Compound	Space group	Functional	Hole mass (harmonic mean over directions) [m_e]
ZrSn3C4	P-43m	r²SCAN	0.730
CaH12O6Br2	P321	vdW-DF-cx	1.287